Formula; Space group; Case; Functional; Electronic density of states near the Fermi level (within about 0.2 eV) [states/eV per atom]
RuCoSi2 (110); P4/mmm, no. 123; 4.1 Å thick layer; WC; 0.761